DFT results

La-doped m-ZrO2 (P21/c), 6.25 cat% La, with 1.56% compensating O vacancies, epitaxially strained to the (001) plane of the polar phase at -3% biaxial strain, in its own lowest-energy orientation, single Zr30La2O63 SQS
functional: r²SCAN
remark: not checked against measurements
one third of the trace of the static dielectric tensor at fixed strain: 19.8
zero-frequency out-of-plane permittivity, strain-clamped, with the long axis along the film normal and an in-plane twofold axis: 17.4
orientationally averaged ε∞: 4.88
lowest eigenvalue of the clamped static dielectric tensor: 17.2
intermediate principal static dielectric constant (strain-clamped): 20.7
largest principal static relative permittivity ε^S: 21.6

amorphous form of InGaZnO4, O atom (bonded to 2 Ga and 2 Zn; 2.82 Å from the defect) at interstitial H (charge +1; as a hydroxyl; nearest metals Ga at 2.5 Å, Zn at 2.5 Å, Zn at 2.7 Å, Ga at 2.7 Å and Ga at 2.8 Å)
functional: r²SCAN
remark: not checked against measurements; a learned potential made the glass; includes a lasting rearrangement of the glass; without the cell's charged background, about 0.2 eV higher per unit of positive charge; with the core hole its sign may differ
ΔEB(O 1s, initial state) with respect to the pristine-film O average: 1.05 eV
initial-state contribution to the O 1s binding energy shift, referenced to the same atom with no defect present: 0.46 eV

gas-phase dissociation Ir(C5Me5)(CO)2 → Ir(CO)2 + C5Me5
functional: r2SCAN-D4//ωB97X-D3(BJ)
remark: not checked against measurements
bond cleavage energy at 0 K: 4.08 eV

Pca21-phase ZrO2 doped with 6.25% Al and 6.25% Y (cation-site basis) and containing 3.12% compensating O vacancies (O-site basis), 0 GPa, Zr28Al2Y2O62 quasirandom supercell, single configuration
functional: r2SCAN+rVV10
remark: a more distorted form of the stress-free polar phase is lower
average effective coordination number of O: 3.2
mean bond length around O: 2.119 angstrom

β-Si3N4(0001) with 6.0 NH2 and 6.0 NH per nm², reaction N-H* + AlMe3 → N-AlMe2* + CH4 (first ligand exchange), 1.50 nm² cell
functional: RPBE//r2SCAN+rVV10
remark: not checked against measurements
adsorption energy before reaction (negative if bound): -0.50 eV
E(separated products) − E(separated reactants): -0.87 eV
reaction energy at the most stable site found, from separated reactants to separated products: -0.66 eV
ΔE_rxn from the separated reactants to the adsorbed products, prior to desorption: -0.71 eV
desorption energy of the volatile product: -0.16 eV

amorphous Ga-Zn-O with Ga:Zn = 1:2, O atom (bonded to 3 Ga and 1 Zn at 1.88 to 2.10 Å), no defects, quench #2
functional: r2SCAN with semicore states
remark: such values missed their lab check; a learned potential made the glass
¹⁷O quadrupole coupling constant (C_Q): 2.17 MHz

the gas-phase dissociative ionization e⁻ + POCl → PCl⁺ + O + 2 e⁻
functional: r2SCAN-D4//ωB97X-D3(BJ)
remark: not checked against measurements
thermochemical reaction threshold ΔE(0 K): 15.73 eV

amorphous mixed oxide of indium, gallium and zinc in the atomic proportions 1:2:1, In atom (neighbours O at 2.11, 2.12, 2.16, 2.16 and 2.21 Å; nearest metal Zn at 3.12 Å; 3.65 Å from the defect) at an O vacancy holding one H (charge 0; as H on metal; the missing O was bonded to 3 In and 1 Ga; nearest metals Ga at 2.2 Å, In at 2.4 Å, In at 2.5 Å, In at 2.6 Å and Zn at 3.1 Å)
functional: HSE06 on r2SCAN geometries
remark: not checked against measurements; a learned potential made the glass; it may ionize in a larger cell; this method's Ga and In couplings were 30 to 70% too small in two measured radicals; the isotropic part lacks core polarization; this form is never the stable one in HSE06
isotropic hyperfine parameter a for In-115: 67.8 MHz
smallest-magnitude principal value of the ¹¹⁵In hyperfine tensor: 66.9 MHz
intermediate-magnitude principal value of the ¹¹⁵In hyperfine tensor: 67.4 MHz
¹¹⁵In hyperfine coupling tensor principal component (largest in magnitude): 69.1 MHz